| Formula | Symmetry | System | Method | Remark | Result | experiment |
|---|---|---|---|---|---|---|
| FePd2Pt | Pmmm | - | LDA | - | average DOS within approximately ±0.2 eV of the Fermi level 1.011 states/eV per atom; average Fermi velocity 3.086 10⁵ m/s; spin polarisation near the Fermi level -27.81 %; maximum site-projected spin moment 2.982 Bohr magnetons | - |
| YNi2B2Ge | I4/mmm | - | rSCAN | - | average DOS within approximately ±0.2 eV of the Fermi level 0.316 states/eV per atom | - |
| Pt3In3Sn2 | Pmm2 | +1% biaxial strain in the (100) plane, other dimensions held | PBE | doubtful | average DOS within approximately ±0.2 eV of the Fermi level 0.413 states/eV per atom | - |
| Zr2WTiSi4 | Pm | -1.6% strain applied along the [100] axis | LDA | - | average DOS within approximately ±0.2 eV of the Fermi level 0.545 states/eV per atom; strain energy 3.859 meV per atom; σ_uniaxial (tensile > 0) -4.785 GPa | - |
| C15 NbCr2 | Fd-3m | - | PBE | - | average DOS within approximately ±0.2 eV of the Fermi level 1.115 states/eV per atom | - |
| Te | Pm-3m | [110] axis strained by -3%, remaining dimensions unchanged | r2SCAN | - | average DOS within approximately ±0.2 eV of the Fermi level 0.536 states/eV per atom; average Fermi velocity 15.89 10⁵ m/s; σ_uniaxial (tensile > 0) -2.328 GPa | - |
| Ti4CN | I-4m2 | +1% uniaxial strain along [100] | PBEsol | - | average DOS within approximately ±0.2 eV of the Fermi level 0.534 states/eV per atom; strain energy 1.313 meV per atom; σ_uniaxial (tensile > 0) 3.583 GPa | - |
| SrCaCu2S4 | P4/mmm | - | PBEsol | doubtful | average DOS within approximately ±0.2 eV of the Fermi level 0.286 states/eV per atom | - |
| TiVO4 | Cmmm | same cell size and shape as TiNbO4 | PBE+rVV10L | - | average DOS within approximately ±0.2 eV of the Fermi level 0.512 states/eV per atom; spin polarisation near the Fermi level 99.92 %; maximum site-projected spin moment 0.982 Bohr magnetons | - |
| Ni2In3 | P-3m1 | under 16 GPa | PBEsol | - | average DOS within approximately ±0.2 eV of the Fermi level 0.296 states/eV per atom | - |
| HfTiN2 | Pmmn | - | r2SCAN | - | average DOS within approximately ±0.2 eV of the Fermi level 0.294 states/eV per atom; isotropic shear modulus μ (Hill approximation) 155.6 GPa; VRH Young's modulus 392.9 GPa; ν_VRH 0.262; longitudinal sound speed in the polycrystalline material 6.959 km/s; transverse elastic wave velocity in the polycrystal 3.950 km/s | - |
| Pb2ZnS2Se | P-3m1 | - | RPBE | doubtful | average DOS within approximately ±0.2 eV of the Fermi level 0.017 states/eV per atom | - |
| SbTe4 | P4/mcc | under biaxial strain of -0.75% in the (001) plane | revPBE | doubtful | average DOS within approximately ±0.2 eV of the Fermi level 0.326 states/eV per atom | - |
| TaNb3AsP3 | Pmm2 | -0.75% strain applied along the [100] axis | RPBE | doubtful | average DOS within approximately ±0.2 eV of the Fermi level 0.119 states/eV per atom | - |
| WMoSi4 | C2/m | under biaxial strain of -1% in the (001) plane | PBE | - | average DOS within approximately ±0.2 eV of the Fermi level 0.084 states/eV per atom | - |
| HfMoN2 | P-6m2 | under biaxial strain of +1.2% in the (11-20) plane | PBE | - | average DOS within approximately ±0.2 eV of the Fermi level 0.382 states/eV per atom; strain energy 6.101 meV per atom; average in-plane normal stress (+ tensile, − compressive) 7.427 GPa | - |
| Li2PtSb | F-43m | - | PBE | - | average DOS within approximately ±0.2 eV of the Fermi level 0.298 states/eV per atom; average Fermi velocity 8.339 10⁵ m/s | - |
| MgCd2SnO4 | P3m1 | same cell size and shape as MgCd2ZnO4 | PBEsol | - | average DOS within approximately ±0.2 eV of the Fermi level 0.140 states/eV per atom | - |
| Ag5CuSn2 | Pmm2 | - | rev-vdW-DF2 | - | average DOS within approximately ±0.2 eV of the Fermi level 0.292 states/eV per atom | - |
| TiWRu3Ni3 | Pmm2 | under biaxial strain of +1.5% in the (100) plane | PBE | - | average DOS within approximately ±0.2 eV of the Fermi level 0.994 states/eV per atom; strain energy 4.502 meV per atom; average in-plane normal stress (+ tensile, − compressive) 3.550 GPa | - |
| TiNb3Mo2C3 | P3m1 | - | PBE | - | average DOS within approximately ±0.2 eV of the Fermi level 0.544 states/eV per atom | - |
| RuCoPtSi6 | Imm2 | biaxially strained by +1.5% in the (100) plane, cell otherwise fixed | PBEsol | - | average DOS within approximately ±0.2 eV of the Fermi level 0.244 states/eV per atom; strain energy 7.889 meV per atom; average in-plane normal stress (+ tensile, − compressive) 5.548 GPa | - |
| W2Ru3 | I4/mmm | - | RPBE | - | average DOS within approximately ±0.2 eV of the Fermi level 0.892 states/eV per atom | - |
| Ru2CoAgAl4 | R-3m | - | PBE | - | average DOS within approximately ±0.2 eV of the Fermi level 0.423 states/eV per atom | - |
| HfSnS4 | Cmmm | - | SCAN | doubtful | average DOS within approximately ±0.2 eV of the Fermi level 0.046 states/eV per atom | - |
| β-MnO2 | - | - | PBE | not the ground state; doubtful | average DOS within approximately ±0.2 eV of the Fermi level 0.143 states/eV per atom; spin polarisation near the Fermi level 91.00 % | - |
| Ni2OS | P3m1 | - | PBE | - | average DOS within approximately ±0.2 eV of the Fermi level 1.029 states/eV per atom; average Fermi velocity 2.853 10⁵ m/s | - |
| Hf2SSe2Te | P3m1 | +3.38% [11-20]/[0001] shear strain | r²SCAN+rVV10 | doubtful | average DOS within approximately ±0.2 eV of the Fermi level 0.119 states/eV per atom | - |
| Cr4MnFeB4 | P4/m | +1.5% strain applied along the [001] axis | PBEsol | - | average DOS within approximately ±0.2 eV of the Fermi level 0.794 states/eV per atom; spin polarisation near the Fermi level 7.79 %; maximum site-projected spin moment 1.438 Bohr magnetons; strain energy 2.114 meV per atom; σ_uniaxial (tensile > 0) 4.920 GPa | - |
| Ag | - | - | PBEsol | - | average DOS within approximately ±0.2 eV of the Fermi level 0.262 states/eV per atom; average Fermi velocity 14.22 10⁵ m/s; isotropic shear modulus μ (Hill approximation) 35.23 GPa; VRH Young's modulus 96.19 GPa; C11 143.8 GPa; C12 106.4 GPa | shear modulus = 28.6 GPa, Young's modulus = 81 GPa, C11 = 122.2 GPa (fcc, single crystal, 298 K), C12 = 90.7 GPa (fcc, single crystal, 298 K) |
| rocksalt LaS | Fm-3m | under biaxial strain of -1% in the (001) plane | PBE | - | average DOS within approximately ±0.2 eV of the Fermi level 0.574 states/eV per atom; average Fermi velocity 6.888 10⁵ m/s; strain energy 3.654 meV per atom; average in-plane normal stress (+ tensile, − compressive) -2.286 GPa | - |
| Ca2FeTaO6 | P4/mmm | same cell size and shape as Pb2FeTaO6 | PBE | - | average DOS within approximately ±0.2 eV of the Fermi level 0.293 states/eV per atom; spin polarisation near the Fermi level -45.67 %; maximum site-projected spin moment 3.272 Bohr magnetons | - |